Simulation summary

A substitutional tin impurity at the gallium site (Sn(Ga)) in GaHf₂C (R3m) (1 of 7 replaced) was studied in optB88-vdW (remark: doubtful: it includes the strain energy of another functional's geometry), where its substitution energy equals 0.1 eV.
Ti substituting for Zr in ZrNi2Si2 (I4/mmm) (1 in 5) was studied in PET-OMAD-S (machine-learned potential), where its substitution energy equals 1.0 eV.
Within DFT-PBEsol, a substitutional lead impurity at the gallium site (Pb(Ga)) (site 1 of 3) in ordered Ga₀.₅Al₀.₅As (P3m1) (1 of 12 replaced) is found to have a substitution energy of 1.7 eV.
Within DFT-PBEsol, a substitutional molybdenum impurity at the tungsten site (Mo(W)) in Mn₂WSi (Fm3̄m) (1 of 8 replaced) is found to have a substitution energy of 0.0 eV.
Within DFT (LDA), a substitutional lead impurity at the tin site (Pb(Sn)) in Sn₄AgPd (P4/mmm) (1 of 16 replaced) (remark: doubtful: it includes the strain energy of another functional's geometry) is found to have a substitution energy of 0.3 eV.
Within r2SCAN+D3(BJ)-ATM, a substitutional iodine impurity at the selenium site (I(Se)) (site 2 of 4) in Ga₃In₅Te₄Se₄ (P3m1) (1 of 12 replaced) (remark: doubtful: it includes the strain energy of another functional's geometry) is found to have a substitution energy of 0.8 eV.
A substitutional iron impurity at the titanium site (Fe(Ti)) in titanium trisulfide (P2₁/m) (1 of 8 replaced) was studied in hybrid DFT (HSE06) (remark: doubtful: it includes the strain energy of another functional's geometry), where its substitution energy equals 5.1 eV.
Cl substituting for At in Fr2ThAt6 (Fm-3m) (1 in 24) was studied in hybrid DFT (HSE06), where its substitution energy equals -0.8 eV.
Within DFT-PBEsol, a substitutional silicon impurity at the germanium site (Si(Ge)) (site 1 of 2) in Al₂Ge₂O₇ (P2₁/m) (1 of 8 replaced) is found to have a substitution energy of -3.1 eV.
A substitutional gallium impurity at the platinum site (Ga(Pt)) (next to 4 Pd and 8 Pt) in PdPt₆Mo (P4/mmm) (1 of 24 replaced) was studied in PET-MAD-S 1.6 (machine-learned potential), where its substitution energy equals -1.2 eV.
A substitutional boron impurity at the nitrogen site (B(N)) in In₂Sr₄N (I4₁/amd) (1 of 4 replaced) was studied in hybrid DFT (HSE06) (remark: doubtful: a missing or small moment may come from starting with too little spin, or none), where its substitution energy equals 4.7 eV.
Within DFT (r2SCAN), a substitutional gallium impurity at the aluminum site (Ga(Al)) in AlIn₆N₇ (R3m) (1 of 4 replaced) is found to have a substitution energy of 1.6 eV.
A substitutional cadmium impurity at the silver site (Cd(Ag)) (next to 9 Ag and 5 Sc) in Ag₃Sc₂ (I4/mmm) (1 of 15 replaced) was studied in optB88-vdW (remark: doubtful: it includes the strain energy of another functional's geometry), where its substitution energy equals 0.1 eV.
Cd substituting for Ge in Ti5Ge3 (P63/mcm) (1 in 12) was studied in DFT-PBEsol, where its substitution energy equals 2.7 eV.
A substitutional lithium impurity at the palladium site (Li(Pd)) in AuPdTi₆ (Pm3̄) (1 of 4 replaced) was studied in MACE-MPA-0 (machine-learned potential), where its substitution energy equals 2.8 eV.
Within DFT (r2SCAN), a substitutional manganese impurity at the nickel site (Mn(Ni)) in Cu3Au-type Ni₃Pt (1 of 24 replaced) is found to have a substitution energy of -0.9 eV.
Within r2SCAN+rVV10+SOC, a substitutional rhodium impurity at the silicon site (Rh(Si)) (next to 6 Co and 3 Ti) in CoTiSi (P31m) (1 of 9 replaced) is found to have a substitution energy of 2.0 eV.
A substitutional aluminum impurity at the silicon site (Al(Si)) in Sc₃Si₂ (P4/mbm) (1 of 12 replaced) was studied in DFT (r2SCAN), where its substitution energy equals 1.1 eV.
Within hybrid DFT (HSE06), a substitutional nitrogen impurity at the oxygen site (N(O)) (site 5 of 5) in NiBa₂Te₄O₁₀Cl₂ (P1̄) (1 of 20 replaced) (remark: doubtful: the cell isn't fully relaxed) is found to have a substitution energy of 4.8 eV.
A substitutional germanium impurity at the selenium site (Ge(Se)) in beta-gallium selenide (P6₃/mmc) (1 of 16 replaced) was studied in rVV10, where its substitution energy equals 2.3 eV.
Co substituting for Pd in SrPd4In (F-43m) (1 in 16) was studied in DFT-PBEsol, where its substitution energy equals 1.2 eV.
A substitutional thallium impurity at the indium site (Tl(In)) (9-fold site) in In₅NiLa₃ (P31m) (1 of 15 replaced) was studied in SevenNet-0 (machine-learned potential), where its substitution energy equals 0.2 eV.
Ni substituting for Si (site 1 of 2) in B3Si (Imma) (1 in 8) was studied in MACE-MPA-0 (machine-learned potential), where its substitution energy equals 1.1 eV.
A substitutional niobium impurity at the scandium site (Nb(Sc)) in 2H-CuScO₂ (P6₃/mmc) (1 of 8 replaced) was studied in hybrid DFT (HSE06) (remark: doubtful: it includes the strain energy of another functional's geometry), where its substitution energy equals 4.3 eV.
Within DFT (LDA), a substitutional bismuth impurity at the antimony site (Bi(Sb)) in PbHgNaSb (F4̄3m) (1 of 8 replaced) (remark: doubtful: it includes the strain energy of another functional's geometry) is found to have a substitution energy of -0.1 eV.
A substitutional nickel impurity at the palladium site (Ni(Pd)) in Zn₂PdMg₅ (Fmmm) (1 of 4 replaced) was studied in SOGGA, where its substitution energy equals 1.4 eV.
A substitutional magnesium impurity at the thallium site (Mg(Tl)) in NbTlBa₂O₆ (I4/m) (1 of 4 replaced) was studied in DFT (r2SCAN), where its substitution energy equals -3.0 eV.
Within hybrid DFT (HSE06), a substitutional silicon impurity at the gallium site (Si(Ga)) (site 2 of 3) in Al₃Ga₄CuLa₂ (C222) (1 of 12 replaced) is found to have a substitution energy of 0.7 eV.
Within DFT (r2SCAN), Se substituting for I in RbSr2O6I (R-3) (1 in 4) (remark: doubtful) is found to have a substitution energy of 1.1 eV.
F substituting for Cl (1-fold site) in Rb2PdHg2Cl8 (C2/m) (1 in 16) was studied in DFT (r2SCAN), where its substitution energy equals -1.0 eV.
A substitutional tungsten impurity at the niobium site (W(Nb)) (next to 3 C and 3 N) in Nb₂Zr₃CN₄ (Cm) (1 of 6 replaced) was studied in hybrid DFT (HSE06) (remark: doubtful: it includes the strain energy of another functional's geometry), where its substitution energy equals 1.9 eV.
A substitutional bismuth impurity at the antimony site (Bi(Sb)) in Pd₆Ca₂Sb₃ (P31m) (1 of 9 replaced) was studied in DFT-PBEsol, where its substitution energy equals 0.8 eV.